Compound  Space group  Case  Method  Remark  Density of states within about 0.4 eV of the Fermi level [states/eV per atom]
tetragonal Hf2Si (dihafnium silicide)  I4/mcm  Na on the Hf site (Na_Hf), substitution level 1/16  r²SCAN  -  0.565
4H(a)-tantalum diselenide  -  Nb on the Ta site (Nb_Ta) (site 1 of 3), substitution level 1/12  rVV10  -  0.699
monoclinic Hf4TaNb3N8  Pm  -  PBEsol  -  0.273
rhombohedral La2Ru3Ni  R-3m  -  LAK  doubtful: the average over energy may be far from the value at the Fermi level itself, and can even change the other way  0.767
orthorhombic Pt7Ag5  Pmm2  -  HISS  -  0.452
trigonal TiTaN  P3m1  P on the N site (P_N), substitution level 1/9  HSE12s+SOC  -  0.224
tetragonal Ba2Pd4Sn3Bi  P-4m2  Mg on the Sn site (Mg_Sn) (4-fold site), substitution level 1/9  rev-vdW-DF2  -  0.531
orthorhombic PdAu4Al  Amm2  Cd on the Pd site (Cd_Pd), substitution level 1/6  r²SCAN  -  0.325
monoclinic CaMgRh2Ge2  C2/m  -  PBEsol  -  0.467
YGeS  I4/mmm  Bi substituting for Ge, 1 in 10  HISS  -  0.253
cubic ScTaCr4  F-43m  -  mBEEF  -  0.656
cubic Ti2Ni  Fd-3m  Nb on the Ti site (Nb_Ti) (6-fold site), substitution level 1/16  r2SCAN+rVV10  -  1.242